First-principles data

## GdRhGa in No. 189
GGA-PBEsol results
calculated band gap: 0.00 eV

## InAlN2 in No. 26
PET-OMAD-S (machine-learned potential) results
formation energy: -0.73 eV/atom